{"compound": "SiHI2(ads) → SiI2(ads) + H(ads) on Si-terminated IrSi(011) (axes b < a < c)", "method": "rev-vdW-DF2", "remark": "not checked against measurements", "reaction energy with each species adsorbed separately [eV]": -0.33}
{"compound": "aqueous half-reaction [Ce(OH)(H2O)7]³⁺ + H⁺ + e⁻ ⇌ [Ce(H2O)8]³⁺", "method": "r2SCAN-D4/SMD//B3LYP-D4 with no outer waters", "remark": "the same calculation in ωB97M-V/SMD missed its lab check; the method's mean absolute error on like measurements is 0.26 V; Ce's f orbital was held fixed, which can move it by several kJ/mol", "E° vs SHE [V]": 1.23}
{"compound": "surface reaction MoO(NH)(OH)(ads) → MoO(H2O)N(ads) on Mo/N-terminated β-Mo2N(001)", "method": "r2SCAN+rVV10//rev-vdW-DF2", "remark": "the same calculation in rev-vdW-DF2 missed its lab check", "ETS − EIS, with the adsorbed reactant as initial state [eV]": 1.65}
{"compound": "a shorted capacitor of polar (Pca21) Hf0.5Zr0.5O2 (001) between Ti-ended TiN(111) electrodes", "system": "8 cation planes thick, ordered alloy, rock-salt TiN strained to fit the film, abrupt single-domain model, polarization counted from cubic fluorite, with 1/2 O removed for each outermost cation at its top interface, polarized toward the top interface", "method": "PBEsol on r2SCAN+rVV10 geometries", "remark": "not checked against measurements; the film became distorted at an interface", "out-of-plane electric field in the film (negative when opposite to the polarization) [MV/cm]": -1.0}
{"compound": "amorphous Ga-Zn oxide (Ga:Zn = 5:1)", "system": "O atom (bonded to 3 Ga; 2.82 Å from the defect) at an O vacancy holding one H (charge -1; as H on metal; the missing O was bonded to 2 Ga and 2 Zn; nearest metals Ga at 1.4 Å, Ga at 1.7 Å, Ga at 2.1 Å, Ga at 3.0 Å and Ga at 3.6 Å)", "method": "LAK on r2SCAN geometries", "remark": "such values missed their lab check; a learned potential made the glass; metals trap two of the electrons, and in HSE06 such forms are almost never as stable as charge +1", "electric quadrupole coupling constant C_Q of the O-17 nucleus [MHz]": 6.04}
{"compound": "alpha-quartz SiO2", "system": "substitutional platinum on the silicon site (PtSi), charge 0, spin 1, about C2 symmetry, nucleus: O with 1 Si at 1.63 Å and 1 Pt at 1.89 Å, 1.89 Å from the atom with the most spin, mean of 2 alike", "method": "HSE06", "smallest-magnitude principal value of the ¹⁷O hyperfine tensor [MHz]": 7.73, "intermediate-magnitude principal value of the ¹⁷O hyperfine tensor [MHz]": 12.0, "oxygen-17 hyperfine interaction tensor eigenvalue farthest from zero [MHz]": -46.4, "A_iso^core(¹⁷O) [MHz]": 16.0}
{"compound": "N-site B substitutional in a freestanding hexagonal BN sheet", "method": "HSE06", "remark": "depends on the cell's size; not checked against measurements", "formation energy when neutral (from α-B and N2 gas) [eV]": 7.09, "E^f(q = 0) at the B-rich limit [eV]": 4.42, "E^f(q = 0) at the N-rich limit [eV]": 9.76}
{"compound": "the reaction cyclo[C(CH2CH3)CH2CH2CH2CH2]* → cyclo[C(CH2CH3)CH2CH2CH2CH]* + H* on Mo(110)", "method": "harmonic transition-state theory on r2SCAN+rVV10//rev-vdW-DF2", "remark": "the same calculation in rev-vdW-DF2 missed its lab check on barriers", "base-10 logarithm of the forward reaction rate constant in s⁻¹ at 200 °C": 12.2, "base-10 logarithm of the forward reaction rate constant in s⁻¹ at 300 °C": 12.4, "base-10 logarithm of the forward reaction rate constant in s⁻¹ at 400 °C": 12.5, "lg(k_rev/s⁻¹) at 300 °C, site-normalised, unit coverages": 3.6}
{"compound": "NH2 adsorbed on Ru(0001) precovered with 1.3 dmpd per nm²", "system": "1.59 nm² cell, dmpd: 2,4-dimethylpentadienyl", "method": "RPBE//rev-vdW-DF2", "remark": "the same calculation in rev-vdW-DF2 missed its lab check on clean surfaces; the clean surface's cell may differ in width", "adsorption energy difference from the bare surface (positive if weaker) [eV]": 0.12}
{"compound": "hydroxylated m-ZrO2(-111) with 4.5 bridging OH/nm²", "system": "reaction O-H* + Hf(NO3)4 → O-Hf(NO3)3* + HNO3, 1.33 nm² periodic slab, gas held at 10 Pa", "method": "transition-state theory on HSE06-D3(BJ)//r2SCAN+rVV10", "remark": "not checked against measurements", "Ea for desorption of the gaseous product (Arrhenius, 250 °C) [eV]": 0.81, "log10 of the first-order rate constant for desorption of the gaseous product in s⁻¹ at 250 °C": 10.6}
{"compound": "orthorhombic HfO2 (hafnium oxide)", "space_group": "Pca21", "system": "substitutional silicon on the hafnium site (SiHf), charge -1, spin 1/2, about C1 symmetry, nucleus: O with 3 Hf at 2.07 to 2.19 Å, 2.55 Å from the atom with the most spin", "method": "HSE06", "remark": "the electron may be partly the host's own", "p-projected spin magnetization within the atom's PAW sphere [electrons]": 0.015}
{"compound": "Al(CH3) adlayer on the Al-terminated Al3Ti(110) surface", "system": "A = 1.4 nm²", "method": "r2SCAN+rVV10//rev-vdW-DF2", "remark": "not checked against measurements; at best metastable in rev-vdW-DF2", "mean energy of formation per adsorbate from Al(s), CH4(g) and H2(g) at 12.1 per nm² [eV]": 0.75, "mean energy of formation per adsorbate from Al(s), CH4(g) and H2(g) at 12.9 per nm² [eV]": 0.87}
{"compound": "ring-C6 adsorbed on Al/Ni-terminated NiAl(110)", "system": "ring-C6: a ring of bare carbon atoms", "method": "RPBE//rev-vdW-DF2", "remark": "the same calculation in rev-vdW-DF2 missed its lab check", "ΔE_form (ref. CH4(g) and H2(g)) [eV]": 14.87}
{"compound": "gaseous TiCl2(OEt)", "system": "name: dichloro(ethoxo)titanium", "method": "binary-encounter-Bethe (BEB) theory on Hartree-Fock orbitals with an ωB97M-V threshold", "remark": "not checked against measurements; Hartree-Fock's electronic state may differ from DFT's", "electron-impact total ionization cross section (TICS) at 70 eV [Å²]": 16.2, "electron-impact total ionization cross section (TICS) at 100 eV [Å²]": 15.9, "electron-impact total ionization cross section (TICS) at 200 eV [Å²]": 12.7, "electron-impact total ionization cross section (TICS) at 500 eV [Å²]": 7.54, "electron-impact total ionization cross section (TICS) at 1000 eV [Å²]": 4.59}
{"compound": "rupture of the Si–N bond of Si(NHSiH3)2F-NHSiH3 (a molecular model of silicon nitride) by the OH⁻ anion together with the N(CH3)4⁺ cation in water", "system": "3 more waters included explicitly, 1 mol dm⁻³ etchant with its components already associated, proceeds associatively", "method": "LC-ωPBE-D3(BJ)/SMD//B3LYP-D4", "remark": "this method missed its lab check; the change with temperature is unreliable; ωB97M-V's Si-N barriers are far below those from measured etch rates", "log₁₀(k_TST/s⁻¹) per bond (80 °C, [preassociated etchant] = 1 M)": 5.4}
{"compound": "Ba-substituted m-phase Hf0.5Zr0.5O2 (P21/c) with a Ba cation fraction of 3.12% and a compensating O-vacancy fraction of 1.56%", "system": "coherent with the (001) plane of the polar phase at -3% biaxial strain, in its own most stable orientation, one SQS supercell (Zr16Hf15BaO63)", "method": "r2SCAN+rVV10", "theoretical density [g/cm^3]": 8.186, "effective polar phonon wavenumber [cm^-1]": 364}
{"compound": "wurtzite AlN containing 4.17 at.% chromium relative to total cations", "system": "unstressed, disorder represented by a single Al46Cr2N48 quasirandom cell", "method": "r2SCAN+rVV10", "remark": "this method missed its lab check", "kt2 (electromechanical coupling) [%]": 8.1}
{"compound": "c-Si", "system": "gold–carbon complex (Au_Si–C_i), charge -2, spin 1/2, about Cs symmetry, nucleus: Si with 4 Si at 2.34 to 2.36 Å, 3.23 Å from the atom with the most spin, mean of 2 alike", "method": "PBEsol on HSE06 geometries", "remark": "another electronic state than HSE06's; the isotropic part lacks core polarization", "Si-29 contact hyperfine constant [MHz]": 0.21, "anisotropic HF interaction constant b for ²⁹Si (defined by A∥ = a + 2b) [MHz]": -0.30}
{"compound": "gaseous NO", "system": "name: nitric oxide", "method": "PBE0-D3(BJ)//ωB97X-D3(BJ)", "remark": "this method's mean absolute error is over its lab check's limit", "electron affinity (adiabatic) [eV]": 0.20}
{"compound": "additional O atom in a-Ti37Al27C36", "system": "in one cell, at the most stable site, with nearby atoms Al 1.78, Al 1.79, Ti 1.99 Å away, without zero-point energy", "method": "RPBE on rescaled r2SCAN geometries", "remark": "not checked against measurements; a learned potential made the glass", "dissolution energy per atom from gaseous triplet O2 at the most stable site [eV]": -3.75}
{"compound": "gaseous LaF2", "system": "name: lanthanum difluoride", "method": "PBE0-D3(BJ)//ωB97X-D3(BJ)", "remark": "not checked against measurements; the ion may have a lower form", "electron affinity (adiabatic) [eV]": 0.84, "anion VDE [eV]": 0.97}
{"compound": "hexagonal ZrCuGa intermetallic", "space_group": "P63/mmc", "method": "HSE06", "remark": "not checked against measurements; the lattice has imaginary phonons at 295 K in one or more functionals", "resistivity–mean free path product for transport along a, constant-λ approximation [×10⁻¹⁶ Ω m²]": 13.4, "resistivity–mean free path product for transport along c, constant-λ approximation [×10⁻¹⁶ Ω m²]": 10.4, "ρλ averaged over directions at constant λ [×10⁻¹⁶ Ω m²]": 12.2}
{"compound": "a-InGaZnO4 (low density, 5.24 g/cc)", "system": "O atom (bonded to 2 Ga and 1 Zn; 3.86 Å from the defect) at an O vacancy holding one H (charge +1; as H on metal; the missing O was bonded to 1 In, 1 Ga and 1 Zn; nearest metals Zn at 1.9 Å, In at 2.2 Å, Zn at 2.7 Å, Ga at 2.9 Å and In at 3.2 Å)", "method": "r2SCAN", "remark": "such values missed their lab check; a learned potential made the glass", "electric quadrupole coupling constant C_Q of the O-17 nucleus [MHz]": 4.89, "asymmetry ηQ of the quadrupole coupling tensor": 0.42}
{"compound": "otherwise clean Si(001)-2×1", "system": "reaction Cl* + H* → HCl(g) (recombinative desorption) at neighbouring atoms of two dimers in one row (Si-Cl and Sn-H), 2.36 nm² cell", "method": "r2SCAN+rVV10", "remark": "the saddle may be that of another motion", "TS distance between the Cl and H atoms that become bonded [Å]": 1.30, "R(Sn-H) in the transition-state geometry, bond broken [Å]": 2.84, "R(Si-Cl) in the transition-state geometry, bond broken [Å]": 3.36, "νi(TS), lower bound [cm^-1]": 21}